Calculated properties

We ran PBEsol on ZrRuO4 (Cmmm) and found that its maximum spin magnetic moment on a single atom is 1.135 μB. When a 2D slab of GeCr2SiSe6 is calculated with r²SCAN+rVV10, the maximum spin magnetic moment on a single atom is 2.970 μB. When a neutral V(Zr) center in tetragonal HfZrO4 (I4_1/a, No. 88) (periodic cell with 24 atoms) is calculated with PBE, the maximum spin magnetic moment on a single atom is 0.496 μB. We ran AM05+U on rhombohedral NiFeSb (R3m, No. 160) and found that its maximum spin magnetic moment on a single atom is 3.464 μB.